Calculated properties

a Si dangling bond (backed by three O) near the interface of SiO2 on Si(001), 3.1 Å into the amorphous SiO2 from interface 1, total charge 0, reaction: Si• + HF → Si-F + H
functional: RPBE
remark: one path at one site in one model; the products have a lower arrangement; not checked against measurements
ΔE_FS vs. DB⁰ + HF(g): -0.68 eV